Compound	Space group	System	Theory	Remark	Average electron effective mass [m_0]	experiment
rhombohedral HfZnO₃	R3c	-	mTASK	-	0.44	-
Sr3In2O6	I4/mmm	-0.75% biaxial strain in the (001) plane	HLE16	-	0.40	-
orthorhombic TaY₃O₇	Cmcm	-1% biaxial strain in the (010) plane	PBEsol	-	1.19	-
triclinic C₁₀H₅ClF₂As₂OS	P-1	-	r2SCAN+D3(BJ)	doubtful: this method may have relaxed the cell to another structure than the given one	4.66	-
monoclinic ordered Mg₀.₅Zn₀.₂₅Hg₀.₂₅S₀.₂₅Se₀.₇₅	Pm	at 4 GPa	LMBJ	-	0.21	-
orthorhombic TiBr₂I₂	Cmmm	+5.4% shear strain between [001] and [100]	vdW-DF2	doubtful: the gap is so narrow that the bands may be inverted	0.52	-
MgZnAg4Si2S8	Amm2	-	r2SCAN	-	0.24	-
monoclinic HfSn₂F₈	C2/m	-	SCAN+rVV10	doubtful: it relaxed to a cell whose proportions differ from the given one's by over 8%	0.90	-
Lu3Cu3SeS5	P31m	+3% shear strain between [1-100] and [11-20]	PBEsol	doubtful	0.61	-
monoclinic Si₆H₁₈F₂N₂Pd	C2/m	-	r2SCAN+rVV10+SOC	-	1.33	-
Pb2ZrSnO6	Pmm2	+2% biaxial strain in the (001) plane, other dimensions held	WC	-	0.37	-
orthorhombic CSe	Pnma	-	r2SCAN+D3(BJ)	-	1.06	-
cubic TiZnCl₆	Fm-3m	-	PBEsol+U	doubtful	1.64	-
hexagonal ZnCsP	P-6m2	-0.8% uniaxial strain along [1-100]	mTASK	-	0.38	-
hexagonal ZnKAs	P6₃/mmc	on the lattice of RbZnAs	TASK	-	0.11	-
triclinic C₉H₅N	P-1	at 3 GPa	non-SCC DFTB+LJ (tight binding)	doubtful	8.28	-
monoclinic GaSeBr₇	Pc	+2% uniaxial strain along [100]	rev-vdW-DF2	-	2.17	-
triclinic C₁₂H₁₄N₄O₆Cd	P-1	-	r2SCAN	-	1.77	-
monoclinic AlWO₄	C2/m	+3% biaxial strain in the (100) plane	GLLB-SC	doubtful	3.23	-
rhombohedral HfSeCl₂	R3m	-	r2SCAN	-	0.61	-
monoclinic Ag₂CuRbSe₂	C2/m	-	PBEsol	-	0.40	-
MgCdS2	P3m1	on the lattice of MgZnS2	LDA	-	0.20	-
tetragonal B₂CO	I-42d	-	r2SCAN	-	0.44	-
tetragonal RbCl₂	I4/mmm	-	BEEF-vdW	-	1.65	-
monoclinic C₂₀H₈S₂	P2₁/c	at 4 GPa	SCC-DFTB+LJ (tight binding)	-	5.78	-
triclinic C₄H₄Cl₂	P-1	-	MS-PBEl	-	1.47	-
C3H5AuClN	P21/m	-	rVV10	doubtful	2.53	-
beta-cristobalite SiO2	I-42d	-1.2% biaxial strain in the (100) plane	optB88-vdW	-	0.56	SiO2 (amorphous): electron mass = 0.5 m_e (film, tunnelling effective mass, thermally grown thin oxide, Fowler-Nordheim tunnelling)
monoclinic Hg₂PdCs₂Cl₈	C2/m	-	SCAN+rVV10	-	2.12	-
rhombohedral zinc metasilicate	R32	-0.5% biaxial strain in the (0001) plane	PBEsol+D3	-	0.32	-
Li2CdSTe	P3m1	+4.5% biaxial strain in the (0001) plane, other dimensions held	WC	-	0.14	-
MgGeO3	P21/m	-	SCAN+rVV10	-	0.38	-